DFT results

ordered In0.25Ga0.75Te (#156) / PET-OMat-S+D3(BJ) (machine-learned potential) / cell volume per atom: 31.1 Å³ per atom
Sc2InGaO6 (P1), P1 order with 50% unlike pairs / SevenNet-0 (machine-learned potential) / cell volume per atom: 12.4 Å³ per atom